Calculated properties

La2NiGaSi2 in Imm2, (100) surface, 6.2 Å film / HSE06 hybrid DFT / theoretical VBM–CBM gap: 0.00 eV
L12 VPt3, Lu-on-vanadium substitution, sublattice concentration 1/8 / r2SCAN meta-GGA (remark: doubtful) / total spin magnetic moment of the cell: 8.646 μB
IrRh2 in I41/amd, tetragonal, (001) surface, 5.7 Å thick film / r2SCAN+SOC / work function Φ: 5.19 eV
Nb2IrSi2 in P4/mbm, tetragonal, (100) surface, 6.1 Å thick film / r2SCAN meta-GGA / avg. NN distance r_NN: 2.476 angstrom / distance between the top and bottom atomic planes of the slab: 5.084 angstrom / shortest interatomic contact: 2.349 angstrom
Mg2Cd3O5 in Imm2 / SevenNet-0 (machine-learned potential) / enthalpy of formation: -1.67 eV/atom
FeRh2Ge in I4/mmm, tetragonal, (100) surface, 4.0 Å thick film / r2SCAN meta-GGA / surface energy: 1.91 J m-2
CaIrSn3 in I4mm, (100) surface, 9.5 Å film / MVS / work function Φ: 4.06 eV
Ba2UCu2S5 in C2/m, monoclinic, neutral Cu vacancy, vs. pure elements, 30 atoms/cell / SevenNet-0 (machine-learned potential) / E_form: 0.18 eV
CsGaP in Immm, orthorhombic / r2SCAN+D3(BJ)-ATM+SOC / N(E) within ~0.2 eV of E_F: 0.221 states/eV per atom
TiNiSi2 in P4/nmm, (100) surface, 10.7 Å film / r2SCAN+rVV10 / N(E) within ~0.2 eV of E_F: 0.659 states/eV per atom
In4NP2As in Pm, monoclinic, Sn-on-As substitution, sublattice concentration 1/4 / GGA-PBEsol / ΔE_sub: 1.29 eV
kieserite-type H2MnSeO5, neutral antisite Mn on the Se sublattice, 36 atoms/cell / HSE06 hybrid DFT (remark: not the ground state) / theoretical widest DOS gap near the Fermi level E_F: 1.653 eV / theoretical energy gap between occupied and unoccupied states: 0.609 eV / total spin magnetic moment of the cell: 21 μB / maximum local spin moment: 4.563 μB
MgCd3STe3 in P3m1, (11-20) surface, 4.5 Å film / r2SCAN meta-GGA / ionization energy: 5.93 eV
YCo3Ga2 in P6/mmm, hexagonal, neutral Y vacancy (18-fold site), vs. pure elements, 36 atoms/cell / SevenNet-l3i5 (machine-learned potential) / E_form: 3.66 eV
SrMnGe in P4/nmm, (100) surface, 4.0 Å film / r2SCAN meta-GGA (remark: doubtful: it includes the strain energy of another functional's geometry) / surface energy: 0.99 J m-2
La12Y3In in P4/mmm, tetragonal, neutral La vacancy (site 3 of 5), 32 atoms/cell / r2SCAN meta-GGA (remark: doubtful: the cells may differ in a second way, such as a distortion that only some of them made, so their differences needn't come from the stated change) / N(E) within ~0.4 eV of E_F: 1.313 states/eV per atom
Sr5N2S2 in C2/m, monoclinic, (010) surface, 4.9 Å thick film / GGA-PBEsol / EA: 2.27 eV
Mo3VTe8 in P-6m2, hexagonal, Sb-on-Te substitution (site 3 of 4), sublattice concentration 1/24 / r2SCAN+rVV10 (remark: doubtful: the moment doesn't fit the electron count, so bands are partly filled on this k-mesh) / total spin magnetic moment of the cell: 2.878 μB / maximum local spin moment: 1.240 μB
InGa3Al3Sb7 in P1, triclinic / r2SCAN meta-GGA / cell length a: 4.395 angstrom / length of lattice vector b: 6.202 angstrom / c-axis length: 15.84 angstrom
PbVAsO6 in P312, trigonal, (11-20) surface, 7.5 Å thick film / r2SCAN+rVV10 / ionization energy: 7.11 eV
Ba2CuP2O8 in C2/m, monoclinic, (001) surface, 6.6 Å thick film / HSE06 hybrid DFT (remark: not the ground state) / avg. NN distance r_NN: 1.730 angstrom / distance between the top and bottom atomic planes of the slab: 4.472 angstrom / shortest interatomic contact: 1.504 angstrom
Sc3In3AlN7 in R3m, rhombohedral, Y-on-Sc substitution (site 1 of 3), sublattice concentration 1/9 / RS-DDH / theoretical widest DOS gap near the Fermi level E_F: 2.129 eV / theoretical energy gap between occupied and unoccupied states: 2.129 eV
SrGeTeO6 in P312, (11-20) surface, 10.2 Å film / HSE06 hybrid DFT / EA: 4.29 eV
YbAuIn2 in Cmcm / r2SCAN+SOC / N(E) within ~0.4 eV of E_F: 2.603 states/eV per atom
MgTi5Ni6 in C2/m, monoclinic, Nb-on-Ti substitution (site 2 of 3), sublattice concentration 1/10 / GGA-PBEsol / N(E) within ~0.4 eV of E_F: 0.946 states/eV per atom
BaInTeO6 in P312, trigonal, (11-20) surface, 5.5 Å thick film / HSE06 hybrid DFT (remark: doubtful: it includes the strain energy of another functional's geometry) / surface energy: 0.84 J m-2
SnGe11 in P-4m2, P substituting for Ge (site 1 of 6), 1 in 44 / SevenNet-0 (machine-learned potential) / ΔE_sub: 0.00 eV
HfZr5S2Se10 in P1, triclinic / rev-vdW-DF2 / enthalpy of formation: -1.42 eV/atom
mullite-type Bi2Al4O9, Ge-on-Bi substitution, sublattice concentration 1/4 / r2SCAN+D3(BJ)-ATM / total spin magnetic moment of the cell: 1 μB / maximum local spin moment: 0.174 μB
VNiSi in Pnma, orthorhombic / PBEsol+DMFT / theoretical VBM–CBM gap: 0.00 eV
Ag2CuAl2 in Imm2, (010) surface, 3.8 Å film / r2SCAN meta-GGA / surface energy: 1.25 J m-2
ordered Cd0.6Zn0.4S0.2Se0.8 in R3m, rhombohedral / r2SCAN meta-GGA / hole eff. mass (directional harmonic avg.): 0.341 m0